At the RPA on RPBE's orbitals, for r2SCAN+rVV10's lowest face level, Zr3NbO [Pm-3m, no. 221] shows an E_surf (RPA) of 1.92 J/m².